Simulation summary

a (100)-oriented C₉H₁₁ClCuN₆ surface in Pmn2₁ (terminated by H over H, CN, 2 C, 2 H, N and CuC₃N₂H₃Cl) was studied in r2SCAN+rVV10, where its m_loc of the uppermost Cu sites equals 0.66 μB. Within DFT-HSE06, a F-for-Te substitution (F_Te) in Ag₂MgSiTe₄ in I4̄2m is found to have a transition level ε(+/−) measured from the VBM of 0.87 eV and a transition level ε(+/−) measured down from the CBM of 0.55 eV. Within DFT-r2SCAN, a (100)-oriented PrCrB₄ surface in Pbam (terminated by B over B and PrCrB) (remark: 4f moments left out) is found to have a m_loc of the uppermost Cr sites of 1.50 μB. Within r2SCAN+U, a (111̄)-oriented fergusonite CeNbO₄ surface (terminated by O over Ce) is found to have a m_loc of the uppermost Ce sites of 0.93 μB.